DFT results

Co3Pt2Ni3 in P4mm was studied in AM05 (remark: doubtful: it includes the strain energy of another functional's geometry), where its formation energy per atom equals -0.04 eV atom⁻¹.
Within DFT (PBEsol), orthorhombic Ga2AsBr in Pmn21 is found to have an electron effective mass of 0.43 m0.